DFT results

Compound	Symmetry	Theory	Result
CrVSe3	R-3	r2SCAN meta-GGA	site moments (Cr) 3.00 μB; site moments (V) 1.89 μB; site moments (Se) -0.14 μB
C3H6O2	Pnma	r2SCAN+rVV10 shifted to the HSE06 gap	refractive index at long wavelengths 1.56; electronic permittivity 2.44; refractive index at 589 nm 1.57; birefringence at long wavelengths 0.147; birefringence at 589 nm 0.155; Abbe number 62
Sr3Ga2P4	Pnnm	r2SCAN+rVV10	electrons per atom (filled shells, Ga 4s) 1.0; band centre from the valence band top (filled shells, Ga 4s) -7.24 eV; electrons per atom (filled shells, Ga 4p) 1.9; electrons per atom (filled shells, P 3p) 4.3; band centre from the valence band top (filled shells, P 3p) -2.09 eV
ZnIn2SnF6	R-3	r2SCAN shifted to the HSE06 gap	refractive index at 589 nm (across c) 2.09; refractive index at 589 nm (along c) 3.11